First-principles data

LDA+SOC predicts that Bi substituting for Te (next to 4 Y) in SrY2Te4 in Cmcm (1 in 16) (remark: doubtful) has a total spin moment per cell of 0.466 μ_B, a largest local magnetic moment (spin contribution) of 0.087 μ_B and a largest magnitude of the atomic orbital moment μL of 0.011 μ_B.

vdW-DF-cx predicts that IrCo2Ag(11-20) surface in R-3m (t_film = 6.6 Å) has a N(E) within ~0.2 eV of EF of 1.079 states/eV per atom, an electron spin polarization in an energy window around EF of -33.61 % and a largest local magnetic moment (spin contribution) of 1.809 μ_B.

r2SCAN meta-GGA predicts that the Nb(Zr) defect in ZrCrNi4 in F-43m (sublattice concentration 1/4) (remark: not the ground state) has a N(E) within ~0.4 eV of EF of 0.849 states/eV per atom, an electron spin polarization in an energy window around EF of -10.08 %, a total spin moment per cell of 20.89 μ_B and a largest local magnetic moment (spin contribution) of 3.575 μ_B.

r2SCAN meta-GGA gives EuCd2Sb2(0001) surface in P-3m1 (t_film = 14.9 Å) (remark: doubtful) a N(E) within ~0.2 eV of EF of 0.268 states/eV per atom.

DFT (PBEsol) predicts that the (11-20) surface of BaRh2In in R-3m (4.6 Å film) has a work function Φ of 3.76 eV.

r2SCAN meta-GGA predicts that NaInSi2O6 pyroxene(001) surface (t_film = 5.1 Å) has a γ_surf of 1.42 J/m².

vdW-DF-cx predicts that ordered Mg0.2Cd0.8Se in Cm has a conduction-band effective mass of 0.10 mₑ.

PET-OMAD-S (machine-learned potential) predicts that PdAu2Cu2Zn2 in C2/m has a Voigt–Reuss–Hill shear modulus of 32.72 GPa, an isotropic Young's modulus in the Voigt–Reuss–Hill (VRH) scheme of 91.42 GPa, a Poisson's ratio (Voigt–Reuss–Hill average) of 0.397, a vL (polycrystal) of 3.869 km/s, a transverse wave speed cT in a polycrystalline solid of 1.600 km/s and a Debye temperature from elastic constants of 223.3 K.